{"compound": "cubic BaFeO₆RuSr", "space_group": "F-43m, No. 216", "system": "1 + 1 superlattice", "method": "LAK", "remark": "not the ground state", "total magnetic moment per atom [μB per atom]": 0.8}